Calculations on a surface Mo atom (bonded to 10 Mo, and to Si of the adsorbate; 0.1 Å above the adsorbate-free surface's top heavy atom) beside the adsorbed product of the step SiH2* → SiH* + H* (earlier: SiH4 dissociates at its bond to H, then the fragment gives H to the face) on bare Mo(110) (coverage 0.89 per nm²) with r2SCAN+rVV10 (remark: the product may have lower forms) yield a shortest Mo–Mo bond length of 2.71 Å, a d_max(Mo–Mo) of 3.16 Å and a Mo(surface)-Si(adsorbate) bond distance of 2.88 Å.